Computed values

G0W0 with the Bethe-Salpeter equation (from r²SCAN) predicts that Ba3V2O8 in R-3m has a lowest direct exciton energy (G0W0+BSE) of 4.22 eV and a computed exciton binding energy Eb accounted for in the optical band gap of 2.12 eV. G0W0 with the Bethe-Salpeter equation (from r²SCAN) predicts that Cs2HBr in R-3m, No. 166 has a lowest direct exciton energy (G0W0+BSE) of 4.63 eV and a computed exciton binding energy Eb accounted for in the optical band gap of 1.04 eV. G0W0 with the Bethe-Salpeter equation (from r²SCAN) predicts that AlNaK2P2 in Ibam, No. 72 has a lowest direct exciton energy (G0W0+BSE) of 2.78 eV and a computed exciton binding energy Eb accounted for in the optical band gap of 0.29 eV. G0W0 with the Bethe-Salpeter equation (from r²SCAN) gives Ca2WPN5 in Cc a lowest direct exciton energy (G0W0+BSE) of 3.34 eV and a computed exciton binding energy Eb accounted for in the optical band gap of 0.64 eV. G0W0 with the Bethe-Salpeter equation (from r²SCAN) predicts that Mg2NaPCl2 in P-3m1, No. 164 has a lowest direct exciton energy (G0W0+BSE) of 4.03 eV and a computed exciton binding energy Eb accounted for in the optical band gap of 0.30 eV. G0W0 with the Wannier-Mott model (from r²SCAN) predicts that AlNaTe2 in I4/mcm, No. 140 has a lowest direct exciton energy (G0W0+BSE) of 2.61 eV. G0W0 with the Wannier-Mott model (from r²SCAN) gives MgBaAsH in Pmn2_1, No. 31 a lowest direct exciton energy (G0W0+BSE) of 2.95 eV. G0W0 with the Bethe-Salpeter equation (from r²SCAN) gives Mg7Si2O8(OH)6 in P63 a lowest direct exciton energy (G0W0+BSE) of 7.64 eV and a computed exciton binding energy Eb accounted for in the optical band gap of 0.85 eV. G0W0 with the Bethe-Salpeter equation (from r²SCAN) gives rubidium molybdate (Rb2MoO4) in C2/m, No. 12 a lowest direct exciton energy (G0W0+BSE) of 4.70 eV and a computed exciton binding energy Eb accounted for in the optical band gap of 2.92 eV. G0W0 with the Bethe-Salpeter equation (from r²SCAN) gives Hf4Lu2O11 in Cm, No. 8 a lowest direct exciton energy (G0W0+BSE) of 6.17 eV and a computed exciton binding energy Eb accounted for in the optical band gap of 0.64 eV. G0W0 with the Wannier-Mott model (from r²SCAN) predicts that HgNa4As2 in R-3m, No. 166 has a lowest direct exciton energy (G0W0+BSE) of 1.83 eV. G0W0 with the Bethe-Salpeter equation (from r²SCAN) gives YH2Br in P21/m a lowest direct exciton energy (G0W0+BSE) of 4.15 eV and a computed exciton binding energy Eb accounted for in the optical band gap of 0.36 eV.